Calculated properties

The etch step (*O)SiF3 + HF(g) + NH3(g) → *OH + NH3(g) + SiF4(g) (HF breaking the last Si-O back bond, with NH3 as the proton's relay; once the site has reacted with 2 HF) on α-quartz SiO2(10-10) with 7.6 vicinal silanols per nm² (periodic slab with a lateral area of 1.31 nm²) was studied in HSE06-D3(BJ)//r2SCAN+rVV10 (remark: not checked against measurements; a proton is already shared or passed in the adsorbed state), where its total binding energy of the two coadsorbed reactants relative to the free molecules and surface (negative if bound) equals -1.67 eV.

Within RPBE//r2SCAN+rVV10, the etch step *Ga + *OH + HF(g) + HF(g) → *Ga-F + HF(g) + H2O(g) (HF turning OH into H2O, with a second HF as the proton's relay) on hydroxylated β-Ga2O3(010), with 5.8 terminal OH and 5.8 bridging OH per nm² (1.37 nm² cell) (remark: not checked against measurements) is found to have a total binding energy of the two coadsorbed reactants relative to the free molecules and surface (negative if bound) of -0.84 eV, an overall reaction energy (isolated reactants to isolated products) of 0.02 eV, an E(separated products) − E(separated reactants) at the best site found of -0.50 eV and a ΔE (separated reactants → adsorbed products) of -1.09 eV.

The etch step *GaF + *N + HF(g) + HF(g) → *GaF-F + *N-H + HF(g) (HF splitting its H-F bond over GaF and N, with a second HF as the proton's relay) on GaN(10-10) surface with one terminal Ga-F bond per top-layer Ga and one terminal N-H bond per top-layer N (periodic slab with a lateral area of 0.99 nm²) was studied in HSE06-D3(BJ)//r2SCAN+rVV10 (remark: not checked against measurements), where its total binding energy of the two coadsorbed reactants relative to the free molecules and surface (negative if bound) equals -0.96 eV, its overall reaction energy (isolated reactants to isolated products) equals 0.41 eV, its ΔE (separated reactants → adsorbed products) equals 0.20 eV and its desorption energy E_des of the volatile product equals 0.22 eV.

The etch step (*N)2(*NH)SiF + HF(g) + NH3(g) → (*N)(*NH)SiF2 + *NH + NH3(g) (HF breaking the Si-N back bond (to *N), with NH3 as the proton's relay) on β-Si3N4(0001) (OH: 6.0 nm⁻², NH: 6.0 nm⁻²) (periodic slab with a lateral area of 1.50 nm²) was studied in HSE06-D3(BJ)//r2SCAN+rVV10 with a CCSD(T) cluster correction (remark: not checked against measurements; a proton is already shared or passed in the adsorbed state; the surface is metastable, as it has a lower form), where its total binding energy of the two coadsorbed reactants relative to the free molecules and surface (negative if bound) equals -1.15 eV.

The etch step (*Ge)GeHCl2 + HF(g) + H2O(g) → *GeH + GeHCl2F(g) + H2O(g) (HF breaking the last Ge-Ge back bond, with H2O as the proton's relay) on (111)-oriented germanium in which every top surface atom carries one H atom (periodic slab with a lateral area of 1.25 nm²) was studied in HSE06-D3(BJ)//r2SCAN+rVV10 with a ωB97M-V cluster correction (remark: not checked against measurements), where its total binding energy of the two coadsorbed reactants relative to the free molecules and surface (negative if bound) equals -0.74 eV, its overall reaction energy (isolated reactants to isolated products) equals 0.33 eV, its ΔE (separated reactants → adsorbed products) equals -0.22 eV and its total desorption energy of the two gaseous products equals 0.55 eV.

Within HSE06-D3(BJ)//r2SCAN+rVV10, the etch step *Zn + *SH + HCl(g) + H2O(g) → *Zn-Cl + H2O(g) + H2S(g) (HCl turning SH into H2S, with H2O as the proton's relay) on ZB ZnS(110) with H2S at one per top Zn site, one in three dissociated to SH and H (lateral cell area of 1.22 nm²) (remark: not checked against measurements; the reference surface relaxed to a lower form) is found to have a total binding energy of the two co-adsorbed molecules before reaction (negative if bound) of -0.72 eV, an overall reaction energy, separated reactants to separated products of -0.31 eV, a best-site net reaction energy including product desorption, relative to the separated reactants of -0.33 eV and a ΔE_rxn (separated reactants → adsorbed products, before desorption) of -0.29 eV.

Within ωB97M-V//r2SCAN+rVV10, the etch step *Ga + *AsH + HCl(g) + H2O(g) → *Ga-Cl + *AsH-H + H2O(g) (HCl splitting its H-Cl bond over Ga and AsH, with H2O as the proton's relay) on GaAs(100)-(2×2), ending in As dimers with one H each (lateral cell area of 1.28 nm²) (remark: not checked against measurements) is found to have a total binding energy of the two co-adsorbed molecules before reaction (negative if bound) of -0.69 eV, an overall reaction energy, separated reactants to separated products of -0.72 eV, a ΔE_rxn (separated reactants → adsorbed products, before desorption) of -1.10 eV and a desorption energy of the product molecule of 0.38 eV.

Within RPBE//r2SCAN+rVV10, the etch step (*Ge)(*Si)SiF2 + HF(g) + H2O(g) → (*Ge)SiF3 + *SiH + H2O(g) (HF breaking the Si-Si back bond, with H2O as the proton's relay; once the site has reacted with 1 HF) on (100)-oriented Si0.5Ge0.5 with a 2×1 surface whose dimer atoms each carry one H (Si site (starting bonds F 1.60, F 1.61, Si 2.35, Ge 2.39 Å) whose 2.35 Å bond is broken, cell area 1.22 nm²) (remark: not checked against measurements; one random arrangement of the alloy) is found to have a total binding energy of the two coadsorbed reactants relative to the free molecules and surface (negative if bound) of -0.14 eV, an overall reaction energy (isolated reactants to isolated products) of -0.81 eV, a ΔE (separated reactants → adsorbed products) of -0.56 eV and a desorption energy E_des of the volatile product of -0.25 eV.